Task: estimate the r2SCAN+rVV10 result for BaPtBr5 (C2/c).
Answer: width of the photon-energy range with hyperbolic dispersion 1.77 eV and mean ε2 over 800–2500 nm (interband only, no Drude term) 0.37

Q: What does r²SCAN give for Pd9 Sr2 Y1 (R-3m)?
A: The width of the photon-energy range with hyperbolic dispersion is 0.00 eV and the mean ε2 over 800–2500 nm (interband only, no Drude term) is 37.

Task: estimate the r²SCAN result for Cu5 In1 Sr1 (I-4m2).
Answer: width of the photon-energy range with hyperbolic dispersion 0.00 eV and mean ε2 over 800–2500 nm (interband only, no Drude term) 45

Task: estimate the r²SCAN result for Ag4 Rh1 Zn5 (P4/mmm).
Answer: width of the photon-energy range with hyperbolic dispersion 0.00 eV and mean ε2 over 800–2500 nm (interband only, no Drude term) 34

Task: estimate the r²SCAN result for Au1 Ca2 Ga4 Pd3 (P-4m2).
Answer: width of the photon-energy range with hyperbolic dispersion 0.00 eV and mean ε2 over 800–2500 nm (interband only, no Drude term) 44

Task: estimate the r²SCAN result for Au1 La2 Pt3 Sn4 (P-4m2).
Answer: width of the photon-energy range with hyperbolic dispersion 0.00 eV and mean ε2 over 800–2500 nm (interband only, no Drude term) 25

Task: estimate the r²SCAN result for PtZn2 (Pnma).
Answer: width of the photon-energy range with hyperbolic dispersion 0.00 eV and mean ε2 over 800–2500 nm (interband only, no Drude term) 39

Task: estimate the r²SCAN result for Au2 Pd1 Zn6 (Immm).
Answer: width of the photon-energy range with hyperbolic dispersion 0.00 eV and mean ε2 over 800–2500 nm (interband only, no Drude term) 39

Q: What does r²SCAN give for Ca1 Ga4 Mg1 Pt2 (Amm2)?
A: The width of the photon-energy range with hyperbolic dispersion is 0.00 eV and the mean ε2 over 800–2500 nm (interband only, no Drude term) is 35.

Task: estimate the r²SCAN result for SrPd2AsP (I4/mmm).
Answer: width of the photon-energy range with hyperbolic dispersion 0.00 eV and mean ε2 over 800–2500 nm (interband only, no Drude term) 25

Q: What does r²SCAN give for Ga2 La1 Ni4 Sr2 (C2/m)?
A: The width of the photon-energy range with hyperbolic dispersion is 0.00 eV and the mean ε2 over 800–2500 nm (interband only, no Drude term) is 32.

Q: What does r²SCAN give for MgNiIn (Pnma)?
A: The width of the photon-energy range with hyperbolic dispersion is 0.00 eV and the mean ε2 over 800–2500 nm (interband only, no Drude term) is 36.

Task: estimate the r²SCAN result for Mo2 Rh9 Zn1 (P4/mmm).
Answer: width of the photon-energy range with hyperbolic dispersion 0.00 eV and mean ε2 over 800–2500 nm (interband only, no Drude term) 72

Task: estimate the r²SCAN result for B1 Ni4 Y1 (P6/mmm).
Answer: width of the photon-energy range with hyperbolic dispersion 0.00 eV and mean ε2 over 800–2500 nm (interband only, no Drude term) 46

Q: What does r²SCAN give for Ga4 Pd2 Rh1 Y1 (R-3m)?
A: The width of the photon-energy range with hyperbolic dispersion is 0.00 eV and the mean ε2 over 800–2500 nm (interband only, no Drude term) is 36.

Q: What does r²SCAN give for As1 O2 Sc2 (I4/mmm)?
A: The width of the photon-energy range with hyperbolic dispersion is 1.84 eV and the mean ε2 over 800–2500 nm (interband only, no Drude term) is 0.92.

Task: estimate the r²SCAN result for Cu1 Mg1 Zn1 (P-4m2).
Answer: width of the photon-energy range with hyperbolic dispersion 0.00 eV and mean ε2 over 800–2500 nm (interband only, no Drude term) 64

Task: estimate the r²SCAN result for Au1 Ba2 Pd3 Sn4 (P-4m2).
Answer: width of the photon-energy range with hyperbolic dispersion 0.00 eV and mean ε2 over 800–2500 nm (interband only, no Drude term) 33

Q: What does r²SCAN give for Cr1 Fe1 Rh6 (P4/mmm)?
A: The width of the photon-energy range with hyperbolic dispersion is 0.00 eV and the mean ε2 over 800–2500 nm (interband only, no Drude term) is 81.

Task: estimate the r²SCAN result for Al11 Ca3 (Immm).
Answer: width of the photon-energy range with hyperbolic dispersion 0.00 eV and mean ε2 over 800–2500 nm (interband only, no Drude term) 49

Q: What does r²SCAN give for Mg1 Y3 (P4/mmm)?
A: The width of the photon-energy range with hyperbolic dispersion is 0.00 eV and the mean ε2 over 800–2500 nm (interband only, no Drude term) is 31.

Q: What does r²SCAN give for Au1 Ti3 Zn2 (P4/mmm)?
A: The width of the photon-energy range with hyperbolic dispersion is 0.00 eV and the mean ε2 over 800–2500 nm (interband only, no Drude term) is 29.

Task: estimate the r²SCAN result for Ho5 In3 (P63/mcm).
Answer: width of the photon-energy range with hyperbolic dispersion 0.00 eV and mean ε2 over 800–2500 nm (interband only, no Drude term) 29

Q: What does r²SCAN give for NbW5Mo6 (Immm)?
A: The width of the photon-energy range with hyperbolic dispersion is 0.00 eV and the mean ε2 over 800–2500 nm (interband only, no Drude term) is 31.